DFT results

| formula | symmetry | system | theory | remark | result |
|---|---|---|---|---|---|
| Al3Hf3NiPt2(10-10) surface | #189 | 6.1-Å-thick slab | DFT-r2SCAN | doubtful | density of states within about 0.2 eV of the Fermi level 0.758 states/eV per atom |
| Sc4Pd2CuIn | R-3m | - | DFT-HSE06 | doubtful: it includes the strain energy of another functional's geometry | formation energy -0.72 eV per atom |
| GePtTe(001) surface | #198 | 9.4-Å-thick slab | DFT-PBEsol | - | surface energy 0.90 J/m² |
| Ni3RuSi2 | #26 | - | PET-OMat-S (machine-learned potential) | - | formation energy -0.53 eV per atom |
| InNi4Pd | #216 | In-site Al, 1 of 4 replaced | DFT-r2SCAN | - | substitution energy -0.58 eV |
| Sc4Ag2CuAl | R-3m | neutral Sc vacancy (8-fold site), 32-atom cell | DFT-PBEsol | - | density of states within about 0.4 eV of the Fermi level 0.880 states/eV per atom |
| PSbTe3 | #12 | - | r2SCAN+D3(BJ) | - | density of states within about 0.4 eV of the Fermi level 0.143 states/eV per atom |
| AuSrZn3(100) surface | #107 | 6.4-Å-thick slab | DFT-r2SCAN | - | work function 3.30 eV |
| AlGa6InS2Te6 | #8 | - | DFT (LDA) | doubtful: it includes the strain energy of another functional's geometry | formation energy -0.40 eV per atom |
| GeSe2 | I-42d | Pb substituting for Ge, 1 in 10 | PET-OMat-S+D3(BJ) (machine-learned potential) | doubtful: it relaxed to a cell whose proportions differ from the given one's by over 8% | substitution energy 0.74 eV |
| Mg2Ni2Sc3 | - | (110)-cut slab, ≈11-Å-thick layer with the outermost Mg substituted by In, indices in the ordered crystal's lattice basis | DFT-HSE06 | - | work function 3.89 eV |
| AgHgLiS3SnTe | #1 | - | SG4 | - | energy of mixing from Ag2HgSnS3Te and Li2HgSnS3Te in the Cm structure -2.238 meV/atom |
| Pt3S3SeTe2 | #8 | - | HSE06+D3(BJ) | - | calculated band gap 0.00 eV |
| RhTa | - | (001)-cut slab, ~11 Å thick ({0001} of the parent hexagonal lattice), outermost Rh replaced by Ir | DFT-PBEsol | doubtful: the cells may differ in a second way, such as a distortion that only some of them made, so their differences needn't come from the stated change | density of states within about 0.2 eV of the Fermi level 0.682 states/eV per atom |
| hR24-WB3 | R-3m | Al substituting for B, 1 in 24 | DFT-HSE06 | doubtful: it includes the strain energy of another functional's geometry | substitution energy 3.95 eV |
| Ba3Ge4(010) surface | #71 | 10.0-Å-thick slab | optB88-vdW | - | density of states within about 0.2 eV of the Fermi level 0.508 states/eV per atom |